Calculated properties

With DFT-LDA, we obtain for the neutral Sn self-interstitial in K5SnAs3 (P21/c) (36-atom supercell, referenced to the pure elements) (remark: doubtful: it includes the strain energy of another functional's geometry) a formation enthalpy of 0.86 eV.

Calculations on the (1 1 0) surface of B2 RuTi (Pm-3m) (8.6 Å thick film) with DFT (PBEsol) yield a surface energy of 2.82 J m⁻².